Formula & Space group & Theory & Result & experiment \\
\hline
orthorhombic intermetallic AuGa & Cmcm, #63 & r²SCAN & absorption of a small sphere in water (400 to 700 nm) 12 μm²/μm³; absorption of a small sphere in water (700 to 1350 nm) 5.6 μm²/μm³ & - \\
orthorhombic intermetallic TaV & Cmcm, #63 & r²SCAN & colour CIELAB (L*) 84; colour CIELAB (a*) -2; colour CIELAB (b*) 1; colour CIELAB (C*) 2 & - \\
cubic intermetallic Ba$_3$Rh$_4$Sn$_4$ & I-43m, #217 & r²SCAN & electrons per atom (filled shells, Ba 5p) 5.9; band centre from the Fermi level (filled shells, Ba 5p) -13.69 eV; electrons per atom (filled shells, Rh 4d) 8.5; band centre from the Fermi level (filled shells, Rh 4d) -2.23 eV; electrons per atom (filled shells, Sn 5s) 1.6; band centre from the Fermi level (filled shells, Sn 5s) -7.42 eV & - \\
orthorhombic intermetallic LaYMg & Cmcm, #63 & r²SCAN & interband ε2 (0.5 eV) 68; interband ε2 (0.75 eV) 63; interband ε2 (1 eV) 41; interband ε2 (1.25 eV) 30; interband ε2 (1.5 eV) 23; interband ε2 (2 eV) 20 & - \\
rhombohedral potassium beryllium vanadium fluoride (KBe$_2$VF$_8$) & R-3, #148 & r2SCAN+U & electron density of states mass 33 m_e; effective density of conduction states at 300 K 4.7e+21 per cm³; distance to the next conduction band of its spin 2.26 eV; distance to the conduction bottom of the other spin 1.28 eV; hole density of states mass 24 m_e; effective density of valence states at 300 K 3e+21 per cm³ & - \\
Rh3In2Sn2 & R-3m & r²SCAN & formation energy -0.47 eV per atom & - \\
tetragonal intermetallic ZrTaNb & I4mm, #107 & r²SCAN & reflectance (450 nm) 49 %; reflectance (550 nm) 55 %; reflectance (633 nm) 61 %; reflectance (650 nm) 63 % & - \\
V7Cr & I4/mmm & r²SCAN & reflectance (450 nm) 52 %; reflectance (550 nm) 56 %; reflectance (633 nm) 53 %; reflectance (650 nm) 53 % & - \\
tetragonal lanthanum iridium antimonide (La$_5$Ir$_2$Sb) & I4/mcm, #140 & r²SCAN & mean Bader charge (La) 1.20 e; mean Bader charge (Ir) -2.09 e; mean Bader charge (Sb) -1.80 e & - \\
orthorhombic scandium iron rhodium antimonide (ScFeRh$_2$Sb$_2$) & Pmn2$_1$, #31 & r²SCAN & electrons per atom (filled shells, Sc 3d) 1.8; band centre from the Fermi level (filled shells, Sc 3d) -2.09 eV; electrons per atom (filled shells, Fe 3d) 6.5; band centre from the Fermi level (filled shells, Fe 3d) -3.36 eV; electrons per atom (filled shells, Rh 4d) 8.5; band centre from the Fermi level (filled shells, Rh 4d) -2.83 eV & - \\
rhombohedral intermetallic La$_2$Fe$_5$Co$_{12}$ & R-3m, #166 & r²SCAN & electrons per atom (filled shells, Co 3d) 7.7; band centre from the Fermi level (filled shells, Co 3d) -2.66 eV & - \\
rhombohedral Ba$_2$La$_2$ZnW$_2$O$_{12}$ & R-3, #148 & r²SCAN & mean Bader basin volume (Ba) 22.0 Å³; mean Bader basin volume (La) 17.5 Å³; mean Bader basin volume (Zn) 8.7 Å³; mean Bader basin volume (W) 8.6 Å³; mean Bader basin volume (O) 12.7 Å³ & - \\
La2Ni3CuSi4 & P-4m2 & r²SCAN & mean Bader charge (La) 1.52 e; mean Bader charge (Ni) -0.66 e; mean Bader charge (Cu) -0.32 e; mean Bader charge (Si) -0.18 e & - \\
orthorhombic calcium gallium antimonide (Ca$_4$GaSb) & Pnma, #62 & r²SCAN & electrons per atom (filled shells, Ga 4s) 1.6; band centre from the valence band top (filled shells, Ga 4s) -5.76 eV; electrons per atom (filled shells, Ga 4p) 4.0; band centre from the valence band top (filled shells, Ga 4p) -0.99 eV; electrons per atom (filled shells, Sb 5s) 1.8; band centre from the valence band top (filled shells, Sb 5s) -9.43 eV & - \\
monoclinic UTl$_3$Cl$_6$ & P2$_1$/c, #14 & r2SCAN+U & sizes of spin moments (with spin-orbit coupling, U) 2.60 μB; net spin moment (with spin-orbit coupling) 2.90 μB per formula unit & - \\
tetragonal intermetallic Zr$_2$TaZn & P4/mmm, #123 & r²SCAN & nearest neighbours (Zr–Zn) 2.93 Å; nearest neighbours (Zr–Ta) 2.95 Å & - \\
cubic intermetallic NpAl$_2$ & Fd-3m, #227 & r²SCAN & plasma frequency 2.98 eV; rms Fermi velocity 3.48 ×10⁵ m/s; resistivity times mean free path 21.0 ×10⁻¹⁶ Ω m² & - \\
monoclinic calcium ytterbium iodide (CaYbI$_4$) & P2/m, #10 & r2SCAN+rVV10 & volume 39.9 Å³ per atom & - \\
triclinic C$_{12}$H$_{16}$NiO$_2$S$_8$ & P-1, #2 & r2SCAN+rVV10 shifted to the HSE06 gap & calculated onset above band gap 0.00 eV; onset of direct absorption at 10 per μm 1.02 eV; direct absorption at 589 nm 3.7 per μm; efficiency of an ideal solar cell 0.5 μm thick by direct absorption 29.6 % & - \\
cubic intermetallic TiRhZnAl & F-43m, #216 & r²SCAN & interband ε2 (0.5 eV) 0.02; interband ε2 (0.75 eV) 0.01; interband ε2 (1 eV) 1.9; interband ε2 (1.25 eV) 32; interband ε2 (1.5 eV) 59; interband ε2 (2 eV) 28 & - \\
cubic magnesium scandium sulfide (MgSc$_6$S$_8$) & Fm-3m, #225 & r²SCAN & volume 18.7 Å³ per atom & - \\
tetragonal intermetallic SrLa$_2$Pd$_2$ & P4/mbm, #127 & r²SCAN & elastic constant (C11) 53.3 GPa; elastic constant (C12) 50.9 GPa; elastic constant (C13) 41.9 GPa; elastic constant (C33) 74.2 GPa; elastic constant (C44) 12.1 GPa; elastic constant (C66) 12.7 GPa & - \\
monoclinic intermetallic AuZn$_5$ & Cm, #8 & r²SCAN & colour CIELAB (L*) 88; colour CIELAB (a*) 0.00; colour CIELAB (b*) -3; colour CIELAB (C*) 3 & - \\
tetragonal lanthanum rhodium palladium arsenide (La$_2$RhPd$_3$As$_4$) & P-4m2, #115 & r²SCAN & electrons per atom (filled shells, La 5d) 2.1; band centre from the Fermi level (filled shells, La 5d) -2.79 eV; electrons per atom (filled shells, La 4f) 0.2; band centre from the Fermi level (filled shells, La 4f) -2.01 eV; electrons per atom (filled shells, Rh 4d) 8.4; band centre from the Fermi level (filled shells, Rh 4d) -2.35 eV & - \\
orthorhombic yttrium manganese nitride (Y$_2$MnN$_3$) & Immm, #71 & r²SCAN & electrons per atom (filled shells, Y 4d) 1.5; band centre from the valence band top (filled shells, Y 4d) -2.63 eV; electrons per atom (filled shells, Mn 3d) 5.2; band centre from the valence band top (filled shells, Mn 3d) -3.24 eV; electrons per atom (filled shells, N 2p) 4.2; band centre from the valence band top (filled shells, N 2p) -2.62 eV & - \\
Pt2GaSn & P21/m & r²SCAN & reflectance (450 nm) 49 %; reflectance (550 nm) 53 %; reflectance (633 nm) 56 %; reflectance (650 nm) 56 % & - \\
nickelbischofite (NiCl$_2$·6H$_2$O) & - & r2SCAN+U+rVV10 shifted to the HSE06 gap & refractive index at long wavelengths 1.59; electronic permittivity 2.51; refractive index at 589 nm 1.60; birefringence at long wavelengths 0.074; birefringence at 589 nm 0.078; Abbe number 57 & refractive index = 1.617 (nickelbischofite, at 589 nm, single value for biaxial crystal) \\
monoclinic intermetallic Sr$_2$Ag$_3$Al & Cm, #8 & r²SCAN & interband ε2 (0.5 eV) 87; interband ε2 (0.75 eV) 61; interband ε2 (1 eV) 34; interband ε2 (1.25 eV) 25; interband ε2 (1.5 eV) 24; interband ε2 (2 eV) 15 & - \\
triclinic C$_{16}$H$_{17}$N$_3$O$_4$ & P-1, #2 & r2SCAN+rVV10 & hole mass (at 12° from b) 0.79 m_e; hole mass (at 12° from the normal to the ab plane) 6.5 m_e & - \\
orthorhombic intermetallic YRh$_6$In$_5$ & Cmmm, #65 & r²SCAN & absorption of a small sphere in water (400 to 700 nm) 16 μm²/μm³; absorption of a small sphere in water (700 to 1350 nm) 6.0 μm²/μm³ & - \\
orthorhombic intermetallic HfCoAl$_2$ & Cmcm, #63 & r²SCAN & resistivity times mean free path along worst axis 28.3 ×10⁻¹⁶ Ω m² & - \\
PtCuZn & Imm2 & r²SCAN & elastic constant (C11) 290 GPa; elastic constant (C12) 131 GPa; elastic constant (C13) 114 GPa; elastic constant (C22) 207 GPa; elastic constant (C23) 176 GPa; elastic constant (C33) 284 GPa & - \\